Simulation summary

| crystal | space group | theory | result |
|---|---|---|---|
| monoclinic Gd5Po2O10Cl3 | C2/m, No. 12 | r2SCAN | field gradient Vzz (Po) -76.2 ×10²¹ V/m²; field gradient's asymmetry (Po) 0.24 |
| filled skutterudite LaRu4As12 | Im-3 | r2SCAN | field gradient Vzz (La) 0.00 ×10²¹ V/m²; field gradient Vzz (Ru) 6.00 ×10²¹ V/m²; field gradient's asymmetry (Ru) 0.00; quadrupole coupling size (Ru) 66.8 MHz; highest NQR line (Ru) 20.0 MHz; field gradient Vzz (As) -14.3 ×10²¹ V/m² |
| orthorhombic Hf4RhN2 | Cmcm, No. 63 | r2SCAN | field gradient Vzz (Rh) 12.9 ×10²¹ V/m²; field gradient's asymmetry (Rh) 0.65; field gradient Vzz (N) 0.41 ×10²¹ V/m²; field gradient's asymmetry (N) 0.40; quadrupole coupling size (N) 0.204 MHz; highest NQR line (N) 0.173 MHz |
| LaSc4Ga5 | P4/mmm | r2SCAN | field gradient Vzz (La) -10.9 ×10²¹ V/m²; field gradient's asymmetry (La) 0.00; quadrupole coupling size (La) 54.3 MHz; highest NQR line (La) 11.6 MHz |
| triclinic K2Ni2USe4 | P-1, No. 2 | r2SCAN | field gradient Vzz (K) -1.16 ×10²¹ V/m²; field gradient's asymmetry (K) 0.30; quadrupole coupling size (K) 1.70 MHz; highest NQR line (K) 0.861 MHz; field gradient Vzz (Ni) -5.35 ×10²¹ V/m²; field gradient's asymmetry (Ni) 0.62 |
| Ba5(AsO4)3Cl apatite | - | r2SCAN | field gradient Vzz (As) 1.30 ×10²¹ V/m²; field gradient's asymmetry (As) 0.02; quadrupole coupling size (As) 9.77 MHz; highest NQR line (As) 4.89 MHz; field gradient Vzz (Cl) 2.52 ×10²¹ V/m²; field gradient's asymmetry (Cl) 0.00 |
| PbBi2Nb2O9 | I4/mmm | r2SCAN | field gradient Vzz (Pb) 9.65 ×10²¹ V/m²; field gradient's asymmetry (Pb) 0.00; field gradient Vzz (Bi) -20.2 ×10²¹ V/m²; field gradient's asymmetry (Bi) 0.00; quadrupole coupling size (Bi) 206 MHz; highest NQR line (Bi) 34.3 MHz |
| Ba4Bi2As | C2/m | r²SCAN+rVV10 | field gradient Vzz (Bi) 54.3 ×10²¹ V/m²; field gradient's asymmetry (Bi) 0.26; quadrupole coupling size (Bi) 554 MHz; highest NQR line (Bi) 91.9 MHz; field gradient Vzz (As) 6.64 ×10²¹ V/m²; field gradient's asymmetry (As) 0.04 |
| monoclinic Cs2InPu3O12 | C2/m, No. 12 | r²SCAN+U | field gradient Vzz (Cs) 0.43 ×10²¹ V/m²; field gradient's asymmetry (Cs) 0.76; quadrupole coupling size (Cs) 0.036 MHz; highest NQR line (Cs) 0.007 MHz; field gradient Vzz (In) 6.04 ×10²¹ V/m²; field gradient's asymmetry (In) 0.23 |
| monoclinic Ba2Sr3CaMg2Si4O16 | Pm, No. 6 | r2SCAN | field gradient Vzz (Ca) -2.05 ×10²¹ V/m²; field gradient's asymmetry (Ca) 0.22; quadrupole coupling size (Ca) 2.02 MHz; highest NQR line (Ca) 0.430 MHz |
| monoclinic SrAu2Sn2 | P21/m, No. 11 | r2SCAN | field gradient Vzz (Sr) 1.96 ×10²¹ V/m²; field gradient's asymmetry (Sr) 0.18; quadrupole coupling size (Sr) 14.5 MHz; highest NQR line (Sr) 2.41 MHz |
| cubic Fe15Si | Pm-3m, No. 221 | r2SCAN | field gradient Vzz (Si) 0.00 ×10²¹ V/m² |
| trigonal Pd2SnSe3 | P-3m1, No. 164 | r2SCAN | field gradient Vzz (Sn) -7.18 ×10²¹ V/m²; field gradient's asymmetry (Sn) 0.00; field gradient Vzz (Se) -5.28 ×10²¹ V/m²; field gradient's asymmetry (Se) 0.45 |
| monoclinic GdAsO3 | P21/c, No. 14 | r2SCAN | field gradient Vzz (Gd) 9.80 ×10²¹ V/m²; field gradient's asymmetry (Gd) 0.72; quadrupole coupling size (Gd) 301 MHz; highest NQR line (Gd) 163 MHz; field gradient Vzz (As) -27.1 ×10²¹ V/m²; field gradient's asymmetry (As) 0.14 |
| monoclinic Ag6Au2Al | C2/m, No. 12 | r2SCAN | field gradient Vzz (Al) 2.01 ×10²¹ V/m²; field gradient's asymmetry (Al) 0.52; quadrupole coupling size (Al) 7.11 MHz; highest NQR line (Al) 2.03 MHz |
| C17H12F4O | P-1 | r²SCAN+rVV10 | field gradient Vzz (O) -19.7 ×10²¹ V/m²; field gradient's asymmetry (O) 0.88; quadrupole coupling size (O) 12.2 MHz; highest NQR line (O) 3.28 MHz |